Compound, Space group, Case, Theory, Median mean free path of heat carriers [nm], Median group speed of heat-conducting phonon modes [km s⁻¹], Median lifetime of heat-carrying phonons [ps]
calcium molybdenum oxide Ca2MoO4, Pbca, at 600 K, r2SCAN+U, 13, 3.3, 3.4
YAcO2Se, P4mm, at 600 K, r²SCAN, 45, 2.4, 16
Mn2WSe4, P1, at 600 K, r²SCAN, 27, 1.8, 13
wurtzite-stannite MnCu2GeS4, -, at 300 K, r²SCAN, 120, 2.4, 42
ordered ZrTe0.5S1.5, C2/m, at 300 K, r2SCAN+rVV10, 58, 2.6, 26
Na2ZnGe2Se6, I4/mcm, at 300 K, r2SCAN+rVV10, 14, 1.7, 6.5
intermetallic WPt2, Immm, at 600 K, r²SCAN, 9.6, 1.8, 6.0
Ti8CN7, Fm-3m, at 600 K, r²SCAN, 92, 5.6, 12
Al2GeSe, I-42d, at 600 K, r²SCAN, 97, 2.8, 33
Li2B2S5, Cmcm, at 300 K, r²SCAN, 19, 2.1, 8.4
thallium ytterbium sulfide TlYbS2, R-3m, at 300 K, r²SCAN, 11, 1.5, 6.8
Sr6Sb2AsP, P2_1/c, at 300 K, r2SCAN+rVV10, 2.8, 1.2, 2.7
GdFeO3, Pnma, at 600 K, r2SCAN+U, 22, 2.9, 6.7
Ga2Mg2Te2S3, P-3m1, at 300 K, r2SCAN+rVV10, 30, 2.1, 15
potassium iron oxide K3Fe2O4, Fdd2, at 300 K, r2SCAN+U, 7.1, 2.5, 2.8
high-temperature monoclinic BiPO4, -, at 600 K, r²SCAN, 6.4, 2.3, 2.9
zinc vanadium oxide Zn2VO4, C2/m, at 300 K, r2SCAN+U, 4.5, 3.0, 1.6
Cs2Al2Sb2O7, P-3m1, at 600 K, r²SCAN, 9.2, 2.2, 4.7
BeCu2SiS4, I-42m, at 300 K, r²SCAN, 130, 3.2, 34
magnesium chromium fluoride MgCrF4, C2/c, at 300 K, r2SCAN+U, 12, 2.6, 4.5
barium strontium gold oxide BaSr4Au2O8, I4/mmm, at 600 K, r²SCAN, 8.5, 2.7, 3.3
TaSrO2N, Cc, at 300 K, r²SCAN, 5.8, 2.8, 3.1
Dy2Na2B2TeO10, P2_1/c, at 600 K, r²SCAN, 14, 2.7, 4.0
zirconium germanide Zr3Ge, P4_2/n, at 600 K, r²SCAN, 22, 2.7, 7.4
chalcopyrite BeSiN2, -, at 600 K, r²SCAN, 49, 6.2, 7.2
NiAg2GeS4, P1, at 300 K, r²SCAN, 8.8, 1.7, 5.0
In2Ga3P3S3, Pmm2, at 600 K, r²SCAN, 18, 2.1, 10
Mg2Te3O8, C2/c, at 300 K, r²SCAN, 30, 2.3, 12
MgP2, Pna21, at 600 K, r²SCAN, 54, 3.2, 16
defect stannite Ga2ZnSe4, -, at 600 K, r²SCAN, 43, 2.1, 20
In2MnSe2S2, C2, at 300 K, r2SCAN+rVV10, 76, 1.9, 35
zinc nickel iridium oxide ZnNi2IrO6, R3, at 300 K, r2SCAN+U, 52, 3.0, 15